Simulation summary

Task: estimate the DLPNO-CCSD(T)/CBS//B3LYP-D4 plus ωB97M-V/SMD solvation result for the reaction Si(OH)(NH₂)₂(N(SiH₃)₂) + H₂O → Si(OH)₂(NH₂)₂ + SiH₃(NHSiH₃) in aqueous solution (undissociated molecules at 1 mol/L in pure water, no explicit solvent) (remark: checked against only a few measurements).
Answer: ΔG_rxn at 25 °C -39.2 kJ/mol

Q: What does ωB97M-V/C-PCM//B3LYP-D4 give for the reaction of H₂O with SiH₂(GeH₃)₂ in water to give SiH(OH)(GeH₃)₂ and H₂ (undissociated molecules at 1 mol/L in pure water, no explicit solvent) (remark: checked against only a few measurements)?
A: The ΔG_rxn at 25 °C is -51.6 kJ/mol.

Q: What does DLPNO-CCSD(T)/CBS//B3LYP-D4 plus ωB97M-V/SMD solvation give for the reaction of NH₃ with Si(OH)₂(GeH₃)₂ in water to give Si(OH)₂(NH₂)(GeH₃) and GeH₄ (undissociated molecules at 1 mol/L in pure water, no explicit solvent) (remark: checked against only a few measurements)?
A: The ΔG_rxn at 25 °C is -60.5 kJ/mol.

Q: What does ωB97M-V/C-PCM//B3LYP-D4 give for the aqueous reaction H2O2 + SiBr(SiH3)3 → HBr + Si(OOH)(SiH3)3 (undissociated molecules at 1 mol/L in pure water, no explicit solvent) (remark: checked against only a few measurements)?
A: The ΔG_rxn at 25 °C is 33.6 kJ/mol.

Task: estimate the LC-ωPBE-D3(BJ)/SMD//B3LYP-D4 result for the aqueous reaction H2O + [SiH(OH)(BH3)(SiH3)]⁻ → [Si(OH)2(BH3)(SiH3)]⁻ + H2 (undissociated molecules at 1 mol/L in pure water, no explicit solvent) (remark: checked against only a few measurements).
Answer: ΔG_rxn at 25 °C -70.8 kJ/mol

Q: What does DLPNO-CCSD(T)/CBS//B3LYP-D4 plus ωB97M-V/SMD solvation give for the reaction of H₂O₂ with Ge(OH)₂(OGeH₃)₂ in water to give Ge(OH)₂(OOH)(OGeH₃) and GeH₃(OH) (undissociated molecules at 1 mol/L in pure water, no explicit solvent) (remark: checked against only a few measurements)?
A: The ΔG_rxn at 25 °C is 15.1 kJ/mol.

Q: What does r²SCAN-D4/SMD//B3LYP-D4 give for the reaction of SiF(SiH₃)₃ with H₂O₂ in water to give HF and Si(OOH)(SiH₃)₃ (undissociated molecules at 1 mol/L in pure water, no explicit solvent) (remark: checked against only a few measurements; the continuum hydrates HF too weakly)?
A: The ΔG_rxn at 25 °C is 43.5 kJ/mol.

Task: estimate the ωB97M-V/SMD//B3LYP-D4 result for the reaction of SiF₂(SiH₃)₂ with S(O)₂(OH)(OOH) in water to give SiF₂(SiH₃)(OSiH₃) and H₂SO₄ (undissociated molecules at 1 mol/L in pure water, no explicit solvent) (remark: checked against only a few measurements).
Answer: ΔG_rxn at 25 °C -572.0 kJ/mol and ΔE_elec of reaction -577.1 kJ/mol

Task: estimate the PBE0-D3(BJ)/SMD//B3LYP-D4 result for the aqueous reaction H3PO4 + Zr(OH)3(OHf(OH)3) → P(O)(OH)2(OHf(OH)3) + Zr(OH)4 (undissociated molecules at 1 mol/L in pure water, no explicit solvent) (remark: checked against only a few measurements).
Answer: ΔG_rxn at 25 °C -21.6 kJ/mol

Task: estimate the PBE0-D3(BJ)/SMD//B3LYP-D4 result for the aqueous reaction HCl + Ge(OH)3(NHGeH3) → GeH3(NH2) + GeCl(OH)3 (undissociated molecules at 1 mol/L in pure water, no explicit solvent) (remark: checked against only a few measurements).
Answer: ΔG_rxn at 25 °C -45.2 kJ/mol

Q: What does LC-ωPBE-D3(BJ)/SMD//B3LYP-D4 give for the aqueous reaction HCl + Si(OH)3(OGa(OH)2(H2O)) → Si(OH)4 + GaCl(OH)2(H2O) (undissociated molecules at 1 mol/L in pure water, no explicit solvent) (remark: checked against only a few measurements)?
A: The ΔG_rxn at 25 °C is -51.0 kJ/mol.

Q: What does PBE0-D3(BJ)/SMD//B3LYP-D4 give for the aqueous-phase reaction of Y(OH)₂(OY(OH)₂(H₂O))(H₂O) with HCl to give YCl(OH)₂(H₂O) and Y(OH)₃(H₂O) (undissociated molecules at 1 mol/L in pure water, no explicit solvent) (remark: checked against only a few measurements)?
A: The ΔG_rxn at 25 °C is -40.0 kJ/mol.

Q: What does ωB97M-V/SMD//B3LYP-D4 give for the aqueous reaction H3PO4 + Sn(OH)2(CH3)(OSn(OH)3) → Sn(OH)3(OP(O)(OH)2) + Sn(OH)3(CH3) (undissociated molecules at 1 mol/L in pure water, no explicit solvent) (remark: checked against only a few measurements)?
A: The ΔG_rxn at 25 °C is -10.6 kJ/mol and the ΔE_elec of reaction is -2.3 kJ/mol.

Task: estimate the ωB97M-V/C-PCM//B3LYP-D4 result for the reaction of HF with GeH(GeH₃)₂(SiH₃) in water to give GeHF(GeH₃)(SiH₃) and GeH₄ (undissociated molecules at 1 mol/L in pure water, no explicit solvent) (remark: checked against only a few measurements).
Answer: ΔG_rxn at 25 °C -11.3 kJ/mol

Task: estimate the r²SCAN-D4/SMD//B3LYP-D4 result for the reaction of S(O)₂(OH)(OOH) with Si₂H₆ in water to give H₂SO₄ and SiH₃(OSiH₃) (undissociated molecules at 1 mol/L in pure water, no explicit solvent) (remark: checked against only a few measurements).
Answer: ΔG_rxn at 25 °C -503.8 kJ/mol

Q: What does DLPNO-CCSD(T)/CBS//B3LYP-D4 plus ωB97M-V/SMD solvation give for the aqueous reaction SiH3F + H2O → HF + SiH3(OH) (undissociated molecules at 1 mol/L in pure water, no explicit solvent) (remark: checked against only a few measurements; the continuum hydrates HF too weakly)?
A: The ΔG_rxn at 25 °C is 32.7 kJ/mol.

Task: estimate the DLPNO-CCSD(T)/CBS//B3LYP-D4 plus ωB97M-V/SMD solvation result for the aqueous reaction CH3C(O)OOH + GeF3(SnH3) → CH3COOH + GeF3(OSnH3) (undissociated molecules at 1 mol/L in pure water, no explicit solvent) (remark: checked against only a few measurements).
Answer: ΔG_rxn at 25 °C -338.1 kJ/mol

Q: What does PBE0-D3(BJ)/SMD//B3LYP-D4 give for the aqueous reaction HF + [Si(OH)(BH3)(SiH3)2]⁻ → [SiF(OH)(BH3)(SiH3)]⁻ + SiH4 (undissociated molecules at 1 mol/L in pure water, no explicit solvent) (remark: ωB97M-V favors borates' fluorination far too much, to judge by measurements; the continuum hydrates HF too weakly; continuum solvation is poor at so high a charge)?
A: The ΔG_rxn at 25 °C is -123.8 kJ/mol.

Q: What does ωB97M-V/SMD//B3LYP-D4 give for the aqueous reaction Si(OH)(CH3)2(OSiH3) + H2O → Si(OH)2(CH3)2 + SiH3(OH) (undissociated molecules at 1 mol/L in pure water, no explicit solvent) (remark: checked against only a few measurements)?
A: The ΔG_rxn at 25 °C is 6.8 kJ/mol and the ΔE_elec of reaction is 20.9 kJ/mol.

Task: estimate the r²SCAN-D4/SMD//B3LYP-D4 result for the formation of P(O)(OH)₂(OSiH(SiH₃)₂) and H₂ from H₃PO₄ and SiH₂(SiH₃)₂ in water (undissociated molecules at 1 mol/L in pure water, no explicit solvent) (remark: checked against only a few measurements).
Answer: ΔG_rxn at 25 °C -40.1 kJ/mol

Task: estimate the r²SCAN-D4/SMD//B3LYP-D4 result for the aq. reaction forming Zr(OH)₃(OOH) plus Zr(OH)₄ from H₂O₂ plus Zr(OH)₃(OZr(OH)₃) (undissociated molecules at 1 mol/L in pure water, no explicit solvent) (remark: checked against only a few measurements).
Answer: ΔG_rxn at 25 °C -2.0 kJ/mol

Task: estimate the DLPNO-CCSD(T)/CBS//B3LYP-D4 plus ωB97M-V/SMD solvation result for the reaction of HF with SiF₃(OSiF₃) in water to give SiF₄ and SiF₃(OH) (undissociated molecules at 1 mol/L in pure water, no explicit solvent) (remark: checked against only a few measurements; the continuum hydrates HF too weakly).
Answer: ΔG_rxn at 25 °C -25.7 kJ/mol

Task: estimate the LC-ωPBE-D3(BJ)/SMD//B3LYP-D4 result for the aqueous reaction HF + SiF3(NH2) → SiF4 + NH3 (undissociated molecules at 1 mol/L in pure water, no explicit solvent) (remark: checked against only a few measurements; the continuum hydrates HF too weakly).
Answer: ΔG_rxn at 25 °C -36.7 kJ/mol

Task: estimate the LC-ωPBE-D3(BJ)/SMD//B3LYP-D4 result for the reaction of H₂O₂ with SiF₂(OH)(OSiH₃) in water to give SiF₂(OH)(OOH) and SiH₃(OH) (undissociated molecules at 1 mol/L in pure water, no explicit solvent) (remark: checked against only a few measurements).
Answer: ΔG_rxn at 25 °C 41.5 kJ/mol

Q: What does DLPNO-CCSD(T)/CBS//B3LYP-D4 plus ωB97M-V/SMD solvation give for the aqueous-phase reaction of In(OH)₂(OInF₂(H₂O))(H₂O) with HCl to give InF₂Cl(H₂O) and In(OH)₃(H₂O) (undissociated molecules at 1 mol/L in pure water, no explicit solvent) (remark: checked against only a few measurements)?
A: The ΔG_rxn at 25 °C is -40.2 kJ/mol.

Q: What does PBE0-D3(BJ)/SMD//B3LYP-D4 give for H₂O + P(O)(OH)₂(OP(O)(OH)₂) → 2 H₃PO₄ (aqueous) (undissociated molecules at 1 mol/L in pure water, no explicit solvent) (remark: checked against only a few measurements)?
A: The ΔG_rxn at 25 °C is -26.0 kJ/mol.

Q: What does r²SCAN-D4/SMD//B3LYP-D4 give for the aqueous reaction HF + H16O2Si10 (SMILES O[Si]1(O)[SiH]2[SiH2][SiH]3[SiH2][SiH]([SiH2]2)[SiH2][SiH]1[SiH2]3) → H17FO2Si10 (SMILES O[Si](O)(F)[SiH]1[SiH2][SiH]2[SiH2][SiH2][SiH2][SiH]([SiH2]2)[SiH2]1) (undissociated molecules at 1 mol/L in pure water, no explicit solvent) (remark: checked against only a few measurements; the continuum hydrates HF too weakly)?
A: The ΔG_rxn at 25 °C is -109.1 kJ/mol.

Task: estimate the LC-ωPBE-D3(BJ)/SMD//B3LYP-D4 result for the aqueous reaction H2O2 + Ge(SiH3)4 → H2O + Ge(SiH3)3(OSiH3) (undissociated molecules at 1 mol/L in pure water, no explicit solvent) (remark: checked against only a few measurements).
Answer: ΔG_rxn at 25 °C -391.3 kJ/mol

Task: estimate the ωB97M-V/C-PCM//B3LYP-D4 result for the aqueous reaction HF + H14F2Si10 (SMILES F[Si]1(F)[SiH]2[SiH2][SiH]3[SiH2][SiH]([SiH2]2)[SiH2][SiH]1[SiH2]3) → H15F3Si10 (SMILES F[Si](F)(F)[SiH]1[SiH2][SiH]2[SiH2][SiH2][SiH2][SiH]([SiH2]2)[SiH2]1) (undissociated molecules at 1 mol/L in pure water, no explicit solvent) (remark: checked against only a few measurements).
Answer: ΔG_rxn at 25 °C -110.5 kJ/mol

Q: What does LC-ωPBE-D3(BJ)/SMD//B3LYP-D4 give for the reaction of Si(OH)₃(CH₃) with H₂O₂ in water to give Si(OH)₃(OCH₃) and H₂O (undissociated molecules at 1 mol/L in pure water, no explicit solvent) (remark: checked against only a few measurements)?
A: The ΔG_rxn at 25 °C is -325.4 kJ/mol.

Task: estimate the ωB97M-V/C-PCM//B3LYP-D4 result for the reaction of HF with Si(OH)(NH₂)₂(OSiH₃) in water to give SiF(OH)(NH₂)₂ and SiH₃(OH) (undissociated molecules at 1 mol/L in pure water, no explicit solvent) (remark: checked against only a few measurements).
Answer: ΔG_rxn at 25 °C -33.5 kJ/mol

Task: estimate the LC-ωPBE-D3(BJ)/SMD//B3LYP-D4 result for the aq. reaction forming TiCl(OH)₂(OOH) plus Ti(OH)₃(NH₂) from HCl plus Ti(OH)₂(OOH)(NHTi(OH)₃) (undissociated molecules at 1 mol/L in pure water, no explicit solvent) (remark: checked against only a few measurements).
Answer: ΔG_rxn at 25 °C -78.3 kJ/mol